First-principles data

According to r2SCAN with HSE06 band edges, a vacancy on the oxygen sublattice in CaCrO4 (space group I4_1/amd, no. 141) (remark: further charges may be stable) has a charge-state transition level (+2/+1) referenced to the VBM of 1.83 eV, a charge-state transition level (+2/+1) under the CBM of 1.86 eV, a charge-state transition level (+1/0) referenced to the VBM of 3.02 eV and a charge-state transition level (+1/0) under the CBM of 0.68 eV.
According to r2SCAN with HSE06 band edges, chlorine on the oxygen site in RbYO2 (space group R-3m, no. 166) (in the growth that favours it most) (remark: further charges may be stable) has a formation energy at the VBM for charge state +1 of -1.06 eV.
At the r2SCAN level, AuIn2Ga (space group R3m) shows a Vzz(Au) of 9.34 ×10²¹ V/m², an asymmetry parameter of the electric field gradient at Au of 0.00, an absolute value of eQV_zz/h at the gold nucleus of 124 MHz and a highest zero-field quadrupole resonance frequency of the Au nuclei of 61.8 MHz.
According to r2SCAN, BaMg4AuZn2 (space group R-3m, no. 166) has an absolute value of eQV_zz/h at the gold nucleus of 115 MHz and a highest zero-field quadrupole resonance frequency of the Au nuclei of 57.4 MHz.
At the r2SCAN level, the 193Ir Mössbauer spectrum of Y8IrAg2 (space group C2/m) shows a quadrupolar splitting for Ir of -2.10 mm/s, a Vzz(Ir) of -12.9 ×10²¹ V/m² and an asymmetry parameter of the electric field gradient at Ir of 0.57.
According to r2SCAN+rVV10, rock salt-structured ZrN(001) covered by Cd(0001) (remark: the work of adhesion missed its lab check) has an equilibrium interface separation deq of 2.99 Å.
At the r2SCAN level, Na2S2O8 (space group P-1, no. 2) (at 300 K) shows a percent 4-phonon contribution to τ⁻¹ of heat-carrying phonons of 19 and a percentage of lattice thermal conductivity from wave-like tunnelling of 20.
According to r2SCAN, a neutral vacancy on the zirconium sublattice in CaZrGeO5 (space group P-1, no. 2) (site 1b at 0 0 0.5, Zr-rich) has a formation energy of the unrelaxed defect of 19.45 eV.
At the r2SCAN + spin-orbit coupling level, electrons as charge carriers in W2MoSe4S2 (space group P3m1, no. 156) (remark: The undoped crystal's own electrons and holes change the coefficient by 10 μV/K or more up to 10¹⁸ per cm³ at 600 K and up to 10¹⁹ at 900 K, and the second set's often at heavier doping and lower temperature too. Those values hang on the gap, and on giving electrons and holes the same relaxation time. r2SCAN usually makes a gap too narrow. HSE06 gives these bands a gap of 0.84 eV) shows a peak relaxation-time-normalized power factor at 300 K of 5.6 ×10¹⁰ W/(m K² s), a peak relaxation-time-normalized power factor at 600 K of 15 ×10¹⁰ W/(m K² s) and a peak relaxation-time-normalized power factor at 900 K of 25 ×10¹⁰ W/(m K² s).
At the r2SCAN + spin-orbit coupling level, Ti4VFe (space group C2/m, no. 12) shows an orbital moment of V with magnetisation in the [0.35 0 1] direction of -0.020 μB, an orbital moment of Fe with magnetisation in the [0.35 0 1] direction of 0.025 μB and a m_orb(Fe) for M ∥ b of 0.028 μB.
At the HSE06 level, SrPdSbO6 (space group P312, no. 149) shows a theoretical E_gap of 0.5 eV.
According to r2SCAN + spin-orbit coupling, YTiAs (space group I4/mmm, no. 139) has a magnetocrystalline anisotropy constant of 0.019 MJ/m³ and a MCA energy of 0.0072 meV per magnetic atom.
At the r2SCAN+U shifted to the HSE06 gap level, CsUCl4 (space group C2/c, no. 15) shows a 589 nm absorption coefficient due to k-conserving transitions of 2.2 per μm.
According to r2SCAN, the GaN(000-1)–TaN interface has an interface energy of -0.20 J/m².
At the r2SCAN level, Cs2Ce4Cu4S9 (space group C2/m, no. 12) shows a mean atoms-in-molecules (AIM) basin volume for Cs of 35.2 Å^3, a mean atoms-in-molecules (AIM) basin volume for Ce of 20.2 Å^3, a mean atoms-in-molecules (AIM) basin volume for Cu of 14.9 Å^3 and a mean atoms-in-molecules (AIM) basin volume for S of 28.9 Å^3.
At the r2SCAN+U level, CoFeTa4O12 (space group Cmmm, no. 65) shows a single-axis rms displacement u_rms (Co, 0 K) of 0.041 Å, a single-axis rms displacement u_rms (Fe, 0 K) of 0.042 Å, a single-axis rms displacement u_rms (Ta, 0 K) of 0.029 Å and a single-axis rms displacement u_rms (O, 0 K) of 0.054 Å.
At the r2SCAN level, La2Mg4IrAu (space group Amm2, no. 38) shows a Vzz(Ir) of 30.7 ×10²¹ V/m², an asymmetry parameter of the electric field gradient at Ir of 0.78, an absolute value of eQV_zz/h at the iridium nucleus of 606 MHz, a highest zero-field quadrupole resonance frequency of the Ir nuclei of 332 MHz, a Vzz(Au) of 27.0 ×10²¹ V/m² and an asymmetry parameter of the electric field gradient at Au of 0.60.
According to r2SCAN, YCuW2O8 (space group P-1, no. 2) has a m_pol (holes) of 11 mₑ.
At the r2SCAN+rVV10 level, NiMnTeS (space group R3m, no. 160) shows a single-axis rms displacement u_rms (Ni, 0 K) of 0.045 Å, a single-axis rms displacement u_rms (Mn, 0 K) of 0.051 Å, a single-axis rms displacement u_rms (Te, 0 K) of 0.040 Å and a single-axis rms displacement u_rms (S, 0 K) of 0.055 Å.
According to r2SCAN, NaMg2(SeO3)2(OH) (space group Pnma, no. 62) has an electron polaron effective mass of 6.2 mₑ.
At the r2SCAN + spin-orbit coupling level, Ba2MnSnO6 (space group Fm-3m, no. 225) shows a magnetocrystalline anisotropy constant of 0.0016 MJ/m³ and a MCA energy of 0.0013 meV per magnetic atom.
According to r2SCAN + spin-orbit coupling, ZnSnO2 (space group C2/m, no. 12) has an undoped Seebeck coefficient along the best-conducting direction at 900 K of -969 μV/K, an intrinsic Seebeck coefficient along the second most conductive axis at 900 K of -504 μV/K and a S (undoped, third-best conducting axis, 900 K) of -784 μV/K.
According to r2SCAN + spin-orbit coupling, FeIr2Al4 (space group R-3m, no. 166) has a magnetocrystalline anisotropy constant of -2.38 MJ/m³ and a MCA energy of -1.5 meV per magnetic atom.
At the r2SCAN+rVV10 with HSE06 band edges level, a CsPbF3(100) (Pm-3m)/La2O2S(0001) (P-3m1) heterostructure (remark: this method missed its lab check) shows a barrier height for electrons going from La2O2S to CsPbF3 of -0.82 eV.